DFT results

- yttrium indium nitride YInN$_2$ (P4/mmm, #123), (110) facet, 4.8 Å film: LDA electron work function 3.93 eV
- BeGa2Ti3 (P-3m1): r2SCAN cell volume per atom 14.7 Å³/atom
- intermetallic PtNi$_2$(100) surface (Immm, #71), 6.7 Å film: vdW-DF-C09 electron work function 4.46 eV
- zirconium tantalum carbide ZrTa$_2$C$_3$ (P-3m1, #164), vanadium at the Zr position, 1 in 4: optB86b-vdW (remark: doubtful: it includes the strain energy of another functional's geometry) substitution energy 1.77 eV